SrPbH2O2ClBr (P3m1, No. 156), 2/2 SL by PBEsol -> formation energy -1.65 eV per atom